Computed values

tetragonal CrF4 (I41md, no. 109) by r2SCAN+U -> density of states effective mass for electrons 21 m0, CB effective density of states at 300 K 2.3e+21 cm^-3, CB1–CB2 separation within the CBM spin channel 1.28 eV, valence-band hole effective mass 9.4 m0, valence-band density-of-states effective mass 8.2 m0, effective valence band density of states (300 K) 5.9e+20 cm^-3